diamond-cubic Ge, N–vacancy pair (N_{Ge}–v_{Ge}), global-minimum configuration found for each charge state by DFT-r2SCAN → lowest eigenvalue of the elastic dipole tensor in charge state -2, with the Fermi level at the VBM (positive for lattice expansion) -24.4 eV, intermediate principal value of the elastic dipole tensor (positive = expansive) for charge state -2, Fermi level at the VBM -16.2 eV, highest principal component of the elastic dipole tensor, P_max (charge state -2, Fermi level at the valence band maximum, positive for expansion of the host) -4.7 eV